the rutile-type RuO2(110)/cubic HoTl(110) interface was studied in r2SCAN+rVV10, where its separation work equals 3.88 J/m², its shortest interatomic distance across the interface equals 2.08 Å and its work function of RuO2 minus that of HoTl equals 1.66 eV.